BaRh<sub>3</sub>Ge<sub>2</sub> in P6/mmm, hexagonal by MS-B86bl (remark: doubtful) -> density of states within about 0.4 eV of the Fermi level 0.369 states/eV per atom
CaCuSn in P4/nmm, tetragonal, Mn<sub>Cu</sub> center, 1 in 8 by r2SCAN+rVV10 -> density of states within about 0.4 eV of the Fermi level 0.440 states/eV per atom, spin polarisation near the Fermi level 6.13 %, net spin moment of the cell 3.735 μB, largest spin moment on one atom 4.053 μB
NbVO<sub>4</sub> in Cmcm, orthorhombic by optB88-vdW (remark: doubtful: it includes the strain energy of another functional's geometry) -> formation energy -2.68 eV per atom
SrAl<sub>2</sub>Ge<sub>2</sub>O<sub>8</sub> in P-3, trigonal by rigid-ion Morse (force field) -> shear modulus (Hill average) 37.03 GPa, Young's modulus (Hill average) 96.17 GPa, elastic constant C11 148.5 GPa, elastic constant C12 70.12 GPa, elastic constant C13 41.29 GPa, elastic constant C33 123.6 GPa
Ta<sub>2</sub>NbP<sub>3</sub>, slab model of the (10-10) surface, about 10 Å thick ({11-20} on the underlying hexagonal axes), with W for the outermost Ta by GGA-PBEsol -> mean distance to the nearest neighbour 2.457 Å, height between the outermost atoms 8.347 Å, distance from a replaced site to the nearest atom of the rest of the film 2.386 Å
YAgSn in P6<sub>3</sub>mc, hexagonal by HSE06 (remark: doubtful: it includes the strain energy of another functional's geometry) -> formation energy -0.70 eV per atom
LaZrSi(100) slab in P4/nmm, tetragonal, 10.6 Å film by AM05 (remark: doubtful: it includes the strain energy of another functional's geometry) -> surface energy 1.41 J/m²
RuCu<sub>5</sub> in C2/m, monoclinic, Va<sub>Cu</sub><sup>0</sup> center (next to 12 Cu), 30-atom cell, Ru-rich by MACE-MPA-0 (machine-learned potential) -> formation energy 1.15 eV
Cu<sub>3</sub>PSe<sub>4</sub> in P-43m, cubic, Sb<sub>Se</sub> center, 1 in 16 by HSE06 -> density of states within about 0.4 eV of the Fermi level 0.184 states/eV per atom
ZrCl4 in P2/c by rev-vdW-DF2 (remark: doubtful) -> hole mass (harmonic mean over directions) 1.712 m_e
TiNi<sub>5</sub>As in P4/mmm, tetragonal by r²SCAN -> density of states within about 0.4 eV of the Fermi level 0.488 states/eV per atom
orthorhombic calcium silver nitride Ca2AgN in Cmcm, neutral interstitial silver (Ag_i), supercell size: 32 atoms, reference: pure elements by r2SCAN+SOC (remark: doubtful: it includes the strain energy of another functional's geometry) -> formation energy 0.42 eV
Ga<sub>4</sub>Al<sub>2</sub>AsSb<sub>5</sub>(100) slab in C2, monoclinic, 12.8 Å film by HSE06 -> electron affinity 4.01 eV
Ni<sub>3</sub>P in P1, triclinic, Cl<sub>P</sub> center, 1 in 8 by GGA-PBEsol -> density of states within about 0.4 eV of the Fermi level 0.705 states/eV per atom
Cs<sub>3</sub>K<sub>2</sub>AgSb<sub>2</sub>(11-20) slab in R-3m, rhombohedral, 9.3 Å film by r²SCAN -> mean distance to the nearest neighbour 3.230 Å, distance between the film's outermost nuclei 6.615 Å, shortest distance between two atoms 2.686 Å
MgMnVP<sub>2</sub>O<sub>8</sub>F<sub>2</sub> in P-1, triclinic, Va<sub>P</sub><sup>0</sup> center, 30-atom cell, from the pure elements by r2SCAN+rVV10 -> formation energy 8.97 eV
LaFeO<sub>3</sub>(11-20) slab in R-3c, rhombohedral, 5.4 Å film by LDA+SOC -> calculated band gap 0.00 eV
RuNiCuAl2 in I4mm, (110) surface, 6.3 Å film by HISS (remark: doubtful: it includes the strain energy of another functional's geometry) -> surface energy 2.12 J/m²
AlAsO<sub>4</sub> in Cmmm, orthorhombic, N<sub>O</sub> center (next to 2 Al and 1 As), 1 in 32 by GGA-PBEsol -> net spin moment of the cell 1 μB, largest spin moment on one atom 0.602 μB
Ti<sub>2</sub>MoMn<sub>3</sub>(110) slab in P4/mmm, tetragonal, 6.2 Å film by r²SCAN (remark: doubtful) -> surface energy 2.26 J/m²
filled skutterudite LaRu<sub>4</sub>As<sub>12</sub>, Pt<sub>Ru</sub> center, 1 in 8 by N12 -> density of states within about 0.4 eV of the Fermi level 0.204 states/eV per atom
Ti<sub>3</sub>Ni<sub>4</sub> in R-3, rhombohedral by LDA -> density of states within about 0.4 eV of the Fermi level 0.937 states/eV per atom
Te2BiAsCl2 in Cm by r2SCAN+D3(BJ) -> hole mass (harmonic mean over directions) 0.686 m_e, energy of mixing from TeAsCl and TeBiCl in the P63mc structure -0.465 meV/atom
Ti<sub>4</sub>NbGe<sub>3</sub>(101) slab in I4/mcm, tetragonal, 6.8 Å film by r²SCAN -> work function 3.78 eV